compound; space group; theory; remark; formation energy [eV/atom]
WPtCd; P4/nmm, no. 129; vdW-DF3-opt1; -; -0.2
Zr2Ti2Pd3PtSi4; Fmm2; r2SCAN+D3(BJ); -; -0.8
TaIrRhAl; I-4m2, no. 119; PET-OMAD-S (machine-learned potential); -; -0.8
SrHfPd2; P4/mmm, no. 123; SevenNet-l3i5 (machine-learned potential); -; -0.6
Al8As5Sb3; R3m; PBEsol+D3(BJ); doubtful: it includes the strain energy of another functional's geometry; -0.2
K2NaRhH6; P-3m1, no. 164; DFT-HSE06; -; -0.4
PbAl2HfSe6; R-3, no. 148; MACE-MPA-0+D3(BJ) (machine-learned potential); -; -0.9
barium tin oxide; Cmcm, no. 63; DFT-r2SCAN; -; -2.3